Simulation summary

Crystal & Symmetry & Case & Functional & Computed E_gap (HOMO-LUMO) [eV] \\
\hline
Sn2Ge4SeTe5 & Pm & neutral Te vacancy (site 5 of 5), 48-atom cell & DFT (PBEsol) & 0.000 \\
ordered Sn₀.₁₈₇₅Ge₀.₈₁₂₅ & Cm, #8 & Tl_{Sn} center (site 3 of 3), site fraction 1/6 & DFT (r2SCAN) & 0.000 \\